Compound & Space group & System & Theory & Result \\
\hline
GaAl5P3As3 & P3m1 & - & GFN1-xTB (tight binding) & lowest zone-center optical phonon frequency (negative if imaginary) 38.87 1/cm \\
MoTe2 & - & sheet, +1.6% uniaxial strain in its plane, at right angles to a shortest lattice vector, other dimensions held & GGA-PBEsol & lowest zone-center optical phonon frequency (negative if imaginary) 117.3 1/cm \\
Al4B3P7 & Cm & - & PET-OMat-S+D3(BJ) (machine-learned potential) & lowest zone-center optical phonon frequency (negative if imaginary) 104.2 1/cm \\
1T-SnSe2 & P-3m1 & - & PBE+D3(BJ) & lowest zone-center optical phonon frequency (negative if imaginary) 124.3 1/cm \\
MgHgSeTe & P3m1 & - & SevenNet-0 (machine-learned potential) & lowest zone-center optical phonon frequency (negative if imaginary) 33.99 1/cm \\
EuZn2CSe & P3m1 & - & MACE-MPA-0 (machine-learned potential) & lowest zone-center optical phonon frequency (negative if imaginary) 75.82 1/cm \\
Al4PAs2Sb & Pm & -2.25% biaxial strain in the (010) plane, other dimensions held & GFN1-xTB (tight binding) & lowest zone-center optical phonon frequency (negative if imaginary) -48.08 1/cm \\
TaNb2AsO10 & Amm2 & - & r²SCAN & lowest zone-center optical phonon frequency (negative if imaginary) 60.46 1/cm \\
In4P3As & I-42m & - & GGA-PBEsol & lowest zone-center optical phonon frequency (negative if imaginary) 58.58 1/cm \\
YSc2GaN4 & P4mm & - & GGA-PBE & lowest zone-center optical phonon frequency (negative if imaginary) -172.2 1/cm \\
Sn3HfO8 & Cmmm & - & SevenNet-0 (machine-learned potential) & lowest zone-center optical phonon frequency (negative if imaginary) 101.7 1/cm \\
TiAu2 & I4/mmm & +0.8% biaxial strain in the (001) plane & MACE-MPA-0 (machine-learned potential) & lowest zone-center optical phonon frequency (negative if imaginary) 111.1 1/cm \\
HfTi3O8 & Cmmm & +0.5% biaxial strain in the (001) plane & GGA-PBEsol & lowest zone-center optical phonon frequency (negative if imaginary) -84.74 1/cm; orientationally averaged electronic relative permittivity εr,∞ 7.007; long-wavelength refractive index n∞ averaged over polarisation directions 2.647 \\
GeSi3 & Fmm2 & -0.5% uniaxial strain along [001] & GFN1-xTB (tight binding) & lowest zone-center optical phonon frequency (negative if imaginary) 101.0 1/cm \\
Pb2TiSnO6 & I4/m & - & GGA-PBE & lowest zone-center optical phonon frequency (negative if imaginary) -55.36 1/cm \\
Pt3Cd7 & Im-3m & - & PET-OMAD-S (machine-learned potential) & lowest zone-center optical phonon frequency (negative if imaginary) 15.79 1/cm \\